First-principles data

reaction Al(CH3CH(CH2)CH3)2(CH3O)* → Al(CH3CH(CH2)CH3)2* + CH3O* on Al-terminated Al3Ta(110) by harmonic transition-state theory on optB88-vdW//rev-vdW-DF2 (remark: the same calculation in rev-vdW-DF2 missed its lab check on barriers) → base-10 logarithm of the per-site reverse rate constant in s⁻¹ at 300 °C and unit coverages 9.8, common logarithm of the reaction probability per molecule striking the surface from the gas at 300 °C 0.0
gaseous IrBr(CO)3⁻, doublet, anion of: bromotricarbonyliridium by ωB97X-D3(BJ) → Hirshfeld charge on Ir -0.11 e, Hirshfeld charge on Br -0.40 e, least positive net Hirshfeld charge on one coordinated CO -0.17 e, highest sum of the C and O Hirshfeld charges within one carbonyl ligand -0.16 e, Hirshfeld spin population on the Ir atom 0.26, Hirshfeld spin population on the Br atom 0.08
wurtzite-type AlN with zinc substituted on 8.33% and silicon on 8.33% of the cation sites, (0001) film, εxx = εyy = +3%, single SQS cell (Al40Zn4Si4N48) by DFT (LDA) (remark: not checked against measurements) → stiffened longitudinal acoustic velocity along c 9.78 km/s
amorphous phase of In-Ga-Zn-O with 2:2:1 cation stoichiometry, O atom (bonded to 3 Ga at 1.84 to 1.98 Å), sample 7, generated by quenching, no defect introduced by LAK on r2SCAN geometries (remark: such values missed their lab check; a learned potential made the glass) → ¹⁷O quadrupole coupling C_Q (eQV_zz/h) 4.46 MHz
gas-phase reaction Sn(tBu)4 → SnH(tBu)3 + Me2C=CH2 by transition-state theory on PBE0-D3(BJ) (remark: not checked against measurements) → log10 of the HPL rate constant k∞ in s⁻¹ at 200 °C -21.7, log10 of the HPL rate constant k∞ in s⁻¹ at 300 °C -15.4, log10 of the HPL rate constant k∞ in s⁻¹ at 400 °C -10.9
4H-silicon carbide, O_C center, 4H polytype, charge +1, spin 1/2, on the hexagonal site of C, about Cs symmetry, nucleus: Si with 4 C at 1.87 to 1.89 Å, 2.89 Å from the atom with the most spin by DFT-HSE06 (remark: the isotropic part lacks core polarization) → smallest-magnitude principal value of the ²⁹Si hyperfine tensor -20.4 MHz, intermediate-magnitude principal value of the ²⁹Si hyperfine tensor -21.5 MHz, largest-magnitude principal component of A(²⁹Si) -26.8 MHz
bare Al(111) slab, C atom (bonded to 3 H and Si; one of 3 alike) of intact adsorbed SiMe3(NMe2), adsorbed at a surface density of 0.91 × 10¹⁴ per cm² by RPBE ΔSCF on r2SCAN+rVV10 geometries (remark: not checked against measurements; the hole is probably overscreened in this small cell) → shift in carbon 1s binding energy, after adding the work function of the surface without adsorbate, from that of C bonded to 3 H and one Si in N,N-dimethyltrimethylsilylamine vapour -0.65 eV
amorphous Al2O3 with 7.2 OH per nm², inhibitor layer of benzenethiol (bound by PhSH + OH* → C6H5S* + H2O), 1.11 nm² cell by rev-vdW-DF2//r2SCAN+rVV10 (remark: r2SCAN+rVV10 missed its lab check on layers' densities and losses; one patch of a glass that a learned potential made; the full layer is unfavourable at 200 °C and 100 Pa; the slab has a lower form) → reaction energy per newly adsorbed molecule as the surface density rises from 1.8 to 2.7 molecules/nm² 0.35 eV, reaction energy per newly adsorbed molecule as the surface density rises from 2.7 to 3.6 molecules/nm² 0.37 eV
layered hexagonal (held flat) AlN with Zn on 12.5% of the cation sites and Hf on 12.5% of the cation sites, stress-free, one quasi-random Al36Zn6Hf6N48 cell by DFT-r2SCAN (remark: not checked against measurements) → relative energy with respect to the wurtzite phase 174.7 meV per formula unit
Ru (hcp) sigma-7 (21-30)[0001] symmetric tilt boundary containing Ti, Γ = 1/0.61 atoms/nm² by DFT-r2SCAN (remark: this method missed its lab check) → ΔE_seg for the most stable segregation site, bulk Ru substitutional reference (negative = attractive) -0.97 eV
Gd-doped wurtzite Al0.75Sc0.25N with Gd on 2.08% of cation sites, fully relaxed Al35Sc12GdN48 supercell, one special quasi-random structure by DFT-r2SCAN (remark: the same calculation in r2SCAN+rVV10 missed its lab check) → ε∞ perpendicular to c 4.86, ε∞ parallel to c 5.05
interstitial hydrogen in amorphous indium zinc oxide (In:Zn = 1:1), simulation cell of 162 atoms, sample ID 1 by HSE06 (relaxed in HSE06) + transition-state theory with r2SCAN prefactors (remark: a learned potential made the glass; the activation energy is too high, to judge by measurements) → activation energy of diffusion for the defect in the +1 charge state, 100–400 °C 1.11 eV, common logarithm of the pre-exponential diffusion constant D₀ in cm² s⁻¹, charge state +1, 100 to 400 °C -1.9
interstitial O solute at the asymmetric 52.2° Σ75 (3 -4 0)/(2 -11 10) boundary in fcc Rh, MLIP stability rank 116/164 (rank 1 most stable), solute coverage 0.92 atoms/nm² by LAK + Landauer transport (remark: the same calculation in r2SCAN missed its lab check on pure metals' clean boundaries) → solute-induced increase in specific grain boundary resistance 0.040 fΩ m², resistance–area product (RA) 0.442 fΩ m², ⟨R⟩ for electrons impinging from the (3 -4 0) grain 51.1 %, ⟨R⟩ for electrons impinging from the (2 -11 10) grain 50.7 %, Landauer conductance per unit cross-sectional area 1.150 ×10¹⁵ S/m²
bond cleavage in isolated LaS⁻ to give La + S⁻ by ωB97M-V//ωB97X-D3(BJ) (remark: not checked against measurements; includes a large, rough spin-orbit shift; an atom's spin-orbit lowering may be too small) → D(0 K) 4.85 eV
SiO2 on Si0.75Ge0.25(110) pseudomorphic to Si, Si dangling bond (backed by three Si, a centre of the Pb family) near the interface, 0.9 Å into the Si0.75Ge0.25 from interface 1, total charge +1, reaction: Si-H + H in a bond of the channel → bare Si + H2 by DFT-r2SCAN (remark: one path at one site in one model; the same calculation in HSE06 missed its lab check) → forward activation energy 0.93 eV, back-reaction barrier, Eb,rev 0.60 eV, reaction energy 0.33 eV
wurtzite-type GaN with calcium substituted on 16.7% and hafnium on 16.7% of the cation sites, (0001) film, εxx = εyy = 0%, single SQS cell (Ga32Ca8Hf8N48) by DFT-r2SCAN (remark: not checked against measurements) → kt² 5.9 %
Li interstitial in a-WO3, charge state +1, EF at midgap, averaged over the lowest-energy site of each cell by r2SCAN+rVV10 on r2SCAN geometries (remark: not checked against measurements; a learned potential made the glass; the glass settled further in some cells) → heat of solution relative to bulk Li -4.61 eV, formation energy with μ_Li set to the energy of an isolated Li atom -6.23 eV
dissociation of gaseous Ir(CO)(PF3) into Ir(CO) and PF3 by ωB97M-V//ωB97X-D3(BJ) (remark: not checked against measurements) → BDE(0 K) 1.83 eV
the gas-phase ion-pair formation e⁻ + AlMe3(PH3) → AlMe3⁻ + PH3⁺ + e⁻ by ωB97M-V//ωB97X-D3(BJ) (remark: not checked against measurements) → Eth (thermochemical, 0 K) 10.40 eV
the reaction SiH2CH3* → CH3* + SiH2* on Ni/Si-terminated NiSi(111) by harmonic transition-state theory on r2SCAN+rVV10//rev-vdW-DF2 (remark: the same calculation in rev-vdW-DF2 missed its lab check on barriers) → log10 kf(200 °C) in s⁻¹ 3.8, log10 kf(300 °C) in s⁻¹ 5.2, log10 kf(400 °C) in s⁻¹ 6.3, base-10 logarithm of the per-site reverse rate constant in s⁻¹ at 300 °C and unit coverages 0.6
hydroxylated rutile SnO2(110), with 4.7 terminal OH and 4.7 bridging OH per nm², band of the Sn-O stretch of OH bonded to Sn (mixed with the torsion of OH bonded to Sn; 6 modes per cell), cell covering 1.3 square nanometres by DFT-PBEsol (remark: such values missed their lab check in r2SCAN+rVV10) → intensity-weighted ⟨ν̃_harm⟩ 505 cm⁻¹
gas-phase reaction La(tBu)Cl2 → LaCl2 + tBu by a collision-limit estimate on r2SCAN-D4//PBE0-D3(BJ) (remark: not checked against measurements) → log10 k∞ (s⁻¹), upper bound, 200 °C -5.8, log10 k∞ (s⁻¹), upper bound, 300 °C -1.5, log10 k∞ (s⁻¹), upper bound, 400 °C 1.6
adsorbed ScHCl2 on Al/Sc-terminated Al3Sc(111) by rev-vdW-DF2 → shortest adsorbate-to-substrate Sc–Al bond distance 2.71 angstrom, nearest-neighbor distance from adsorbate Sc to surface Sc 3.59 angstrom, shortest adsorbate-to-substrate Cl–Sc bond distance 2.63 angstrom, shortest adsorbate-to-substrate H–Al bond distance 1.88 angstrom, shortest adsorbate-to-substrate H–Sc bond distance 2.16 angstrom, internal Sc-Cl bond length of the adsorbate 2.46 angstrom
the gas-phase dissociative ionization e⁻ + AsH2(NMe2) → AsH2⁺ + NMe2 + 2 e⁻ by B2GP-PLYP-D3(BJ)//ωB97X-D3(BJ) (remark: not checked against measurements) → Eth (thermochemical, 0 K) 11.63 eV
gas-phase dissociative electron attachment e⁻ + Hdmae → (CH3)2NCHCH2OH + H⁻, parent molecule: 2-dimethylaminoethanol by r2SCAN-D4//ωB97X-D3(BJ) (remark: not checked against measurements) → Eth (thermochemical, 0 K) 2.97 eV
dissociation of adsorbed SiH2I into adsorbed SiHI and an adsorbed H atom on Si-terminated PtSi(011) (axes b < a < c) by optB88-vdW//rev-vdW-DF2 (remark: the same calculation in rev-vdW-DF2 missed its lab check) → reaction barrier measured from the adsorbed reactant 0.58 eV
gas-phase reaction Al(N(CH3)2)2F → Al(N(CH3)2)F + N(CH3)2 by RPBE//PBE0-D3(BJ) (remark: not checked against measurements) → ΔHr(T = 298 K) 313.8 kJ/mol
dissociative ionization of gaseous FeCl2(CO)4 into FeCl(CO)4 + Cl⁺ + 2 e⁻ by electron impact by r2SCAN-D4//ωB97X-D3(BJ) (remark: not checked against measurements; the double hybrid and the other functionals disagree) → Eth (thermochemical, 0 K) 15.36 eV
isolated system of one neutral argon atom and one neutral yttrium atom, most stable electronic state found by scalar-relativistic r2SCAN → excitation energy from the lowest to the next electron configuration found at 2.6 Å 0.13 eV, excitation energy from the lowest to the next electron configuration found at 2.8 Å 0.15 eV, excitation energy from the lowest to the next electron configuration found at 3 Å 0.14 eV, excitation energy from the lowest to the next electron configuration found at 3.25 Å 0.12 eV, excitation energy from the lowest to the next electron configuration found at 3.5 Å 0.09 eV
a-InGaZnO4 (low density, 5.53 g/cc), interstitial H (charge +1) by DFT-r2SCAN (remark: not checked against measurements; a learned potential made the glass; without the cell's charged background, about 0.2 eV higher per unit of positive charge; with the core hole its sign may differ; some sites aren't minima in HSE06; some sites include a lasting rearrangement of the glass) → mean of 32 per-site averages of the initial-state O 1s XPS binding energy shift for non-hydroxyl oxygen within 4 Å of the defect, with respect to the same atoms in its absence 0.09 eV, initial-state O 1s binding energy shift (averaged over non-hydroxyl O within 4 Å of the defect, relative to the same atoms in the defect-free structure, minimum of 32 sites) -0.15 eV, ΔBE(O 1s) (initial state, with defect minus without for the same atoms, mean over non-OH O at r ≤ 4 Å from the defect, max over 32 sites) 0.21 eV
the gas-phase dissociation GaBr3(NHMe2)⁺ → GaBr3⁺ + HNMe2 by ωB97M-V//ωB97X-D3(BJ) (remark: not checked against measurements) → D(0 K) 2.63 eV
amorphous phase of In-Ga-Zn-O with 2:1:1 cation stoichiometry, O atom (bonded to 3 In; 3.53 Å from the defect) at an O vacancy holding two H (charge 0; as two H on metals; the missing O was bonded to 3 In and 1 Zn; nearest metals In at 2.0 Å, In at 2.2 Å, In at 2.3 Å, Zn at 3.1 Å and Ga at 3.6 Å) by DFT-r2SCAN (remark: such values missed their lab check; a learned potential made the glass) → ¹⁷O quadrupole coupling C_Q (eQV_zz/h) 3.29 MHz, EFG tensor asymmetry 0.45